{"formula": "an extra Li atom in amorphous MgSiO3", "case": "Fermi level at mid-gap", "xc": "HSE06 on r²SCAN geometries", "remark": "not checked against measurements; a learned potential made the glass", "preferred charge state [e]": 1}
{"formula": "amorphous HfSiO4 with one added Rh atom", "case": "electron chemical potential at midgap", "xc": "PBEsol on r²SCAN geometries", "remark": "not checked against measurements; a learned potential made the glass", "preferred charge state [e]": 0.00}